Task: estimate the HSE06 result for an Al dopant on a Mg site in ordered Mg₀.₅Zn₀.₅La₂ (space group P4/mmm, No. 123) (1 out of 4).
Answer: electronic density of states near the Fermi level (within about 0.4 eV) 0.993 states/eV per atom

Q: What does PBEsol give for a N dopant on a C site (site 2 of 2) in W₄C₃ (space group I4/mmm, No. 139) (1 out of 15)?
A: The electronic density of states near the Fermi level (within about 0.4 eV) is 0.397 states/eV per atom.

Task: estimate the LDA result for FePt₂Ni(100) surface (space group I4̄m2, No. 119) (5.6-Å-thick slab) (remark: doubtful).
Answer: near-E_F spin polarization -46.92 %

Task: estimate the r2SCAN result for Pb₂Sn₂S₃Se(101̄0) surface (space group R3̄m, No. 166) (4.8-Å-thick slab).
Answer: ionization energy 4.59 eV

Task: estimate the LDA result for In5Ga3Se5S3 (space group P3m1).
Answer: calculated largest spacing between adjacent energy levels near the Fermi level 0.368 eV and calculated energy of the lowest unoccupied state relative to the highest occupied state 0.368 eV

Task: estimate the HSE06 result for Ni₅Ge(100) surface (space group C2/m, No. 12) (3.7-Å-thick slab) (remark: doubtful: the run may have ended in a false, metastable or unconverged electronic or spin state).
Answer: WF 3.86 eV

Task: estimate the r2SCAN result for a Ru dopant on an Ir site (site 3 of 4) in V₂IrCoGe₂ (space group Pm, No. 6) (1 out of 8).
Answer: ΔE_sub 1.29 eV

Q: What does PBEsol give for Ce₂Si₇(110) surface (space group Cmmm, No. 65) (17.1-Å-thick slab)?
A: The WF is 4.30 eV.

Q: What does HSE06 give for a Ga dopant on an Al site (site 2 of 3) in Al₃B₂P₅ (space group R3m, No. 160) (1 out of 9)?
A: The calculated largest spacing between adjacent energy levels near the Fermi level is 1.588 eV and the calculated energy of the lowest unoccupied state relative to the highest occupied state is 1.588 eV.

Q: What does HSE06 give for Pd₅Au(010) surface (space group C2/m, No. 12) (16.6-Å-thick slab) (remark: doubtful: it includes the strain energy of another functional's geometry)?
A: The surface formation energy is 1.54 J m-2.

Q: What does HSE06 give for a S dopant on a Sb site in Ga₅AlAs₅Sb (space group Cm, No. 8) (1 out of 4)?
A: The calculated largest spacing between adjacent energy levels near the Fermi level is 1.198 eV and the calculated energy of the lowest unoccupied state relative to the highest occupied state is 0.000 eV.

Q: What does r²SCAN+rVV10 give for a S dopant on a Se site (next to 2 Ir and 1 Ni) in IrNiSe₄ (space group C2/m, No. 12) (1 out of 24) (remark: doubtful: it includes the strain energy of another functional's geometry)?
A: The ΔE_sub is -0.18 eV.

Q: What does PBEsol give for V₅Ru₂Fe(100) surface (space group I4/mmm, No. 139) (8.3-Å-thick slab)?
A: The electronic density of states near the Fermi level (within about 0.2 eV) is 1.075 states/eV per atom.

Q: What does r2SCAN give for a Si dopant on a Ge site (9-fold site) in Ca₅Ge₃H (space group Fmmm, No. 69) (1 out of 12)?
A: The lattice parameter a is 10.90 Å, the lattice constant b is 10.92 Å, the unit cell dimension c is 14.44 Å, the mean dopant–nearest-neighbour distance is 2.470 Å and the relative change in mean atomic volume is -0.127 %.

Q: What does PBEsol give for a neutral vacant W site (site 3 of 3) in TaW₅ (space group C2/m, No. 12) (36-atom simulation cell)?
A: The electronic density of states near the Fermi level (within about 0.4 eV) is 0.516 states/eV per atom.

Task: estimate the OFR2 result for an Al dopant on a Si site in LaV₂Si₂C (space group P4/mmm, No. 123) (1 out of 8) (remark: doubtful: it includes the strain energy of another functional's geometry).
Answer: ΔE_sub 0.70 eV

Task: estimate the WC result for the (010) surface of V6Mo2Mn (space group C2/m) (4.3 Å film).
Answer: electronic density of states near the Fermi level (within about 0.2 eV) 1.595 states/eV per atom

Task: estimate the HSE06 result for Li₃Ba₂NbN₄(001) surface (space group C2/c, No. 15) (4.8-Å-thick slab).
Answer: ionization energy 2.83 eV

Task: estimate the r2SCAN result for a N dopant on an O site (site 4 of 4) in HfSn₃O₈ (space group P2, No. 3) (1 out of 16).
Answer: ΔE_sub 4.58 eV

Task: estimate the r2SCAN result for a Bi dopant on a Ta site in 3R-TaSe₂ (space group R3m, No. 160) (doped with 25% bismuth).
Answer: electronic density of states near the Fermi level (within about 0.4 eV) 0.299 states/eV per atom

Q: What does r2SCAN give for a neutral Al antisite on the Ti site in TiFe₃Al₂ (space group P4/mmm, No. 123) (24-atom cell, μ_i = μ_i(pure element)) (remark: doubtful: it includes the strain energy of another functional's geometry)?
A: The formation enthalpy is 0.24 eV.

Q: What does r2SCAN give for MnRu₃(100) surface (space group Pmmn, No. 59) (8.3-Å-thick slab) (remark: doubtful)?
A: The magnetic moment is 0.44 μB per atom.

Q: What does PBEsol give for a Bi dopant on an Au site in Ba₂AuS₃ (space group C2/m, No. 12) (1 out of 5)?
A: The ΔE_sub is 0.29 eV.

Task: estimate the PET-OMat-S (machine-learned potential) result for a neutral vacant As site (site 3 of 4) in ordered InP₀.₅As₀.₅ (space group P3m1, No. 156) (48-atom cell, μ_i = μ_i(pure element)).
Answer: formation enthalpy 2.04 eV